First-principles data

Within r2SCAN meta-GGA, CuZn2InSe4 (I-4) is found to have a heat of formation of -0.7 eV/atom.